Computed values

Formula	Symmetry	Functional	Remark	Enthalpy of mixing ΔH<sub>mix</sub> from the R-3m end members Bi<sub>3</sub>Te<sub>4</sub> and Bi<sub>3</sub>S<sub>4</sub> [meV/atom]
ordered Bi<sub>3</sub>Te<sub>1.5</sub>S<sub>2.5</sub>	Cm	r2SCAN+D3(BJ)	doubtful: the cell and its end members may not have kept one structure	8.036